First-principles data

## amorphous-phase InGaZnO4, Zn atom (neighbours O at 1.88, 1.94 and 1.97 Å; nearest metal Zn at 2.95 Å; 2.09 Å from the defect) at an O vacancy (charge +1; the missing O was bonded to 1 In, 1 Ga and 1 Zn; nearest metals In at 1.9 Å, Zn at 2.1 Å, Ga at 2.3 Å, In at 3.0 Å and In at 3.4 Å)
LAK on r2SCAN geometries results
remark: a learned potential made the glass; it may ionize in a larger cell; this form is never the stable one in HSE06
s-channel spin population in the atom's projector augmented-wave sphere: 0.022 electrons
p component of the local spin magnetization in the PAW sphere: 0.026 electrons
d-projected spin population within the atomic PAW sphere: 0.011 electrons